formula; method; remark; distance to the nearest Co atom (at its lowest site) [Å]; height above the clean surface's outermost atom (at its lowest site) [Å]; Bader charge (at its lowest site) [e]; magnitude of its Hirshfeld spin moment (at its lowest site) [μB]
a single Co adatom on Co(0001) with Ru in a quarter of its top layer; RPBE; the added element's arrangement is assumed; 2.28; 1.62; 0.11; 2.15